First-principles data

a-InGaZnO$_4$, Zn atom (bonded to 5 O; 3.87 Å from the defect) at an O vacancy (charge +2; the missing O was bonded to 2 In, 1 Ga and 1 Zn; nearest metals Zn at 2.5 Å, In at 2.5 Å, Ga at 2.7 Å, In at 2.8 Å and Zn at 3.1 Å) by LAK on r2SCAN geometries (remark: such values missed their lab check; a learned potential made the glass) → ⁶⁷Zn NMR quadrupolar coupling parameter C_Q 39.7 MHz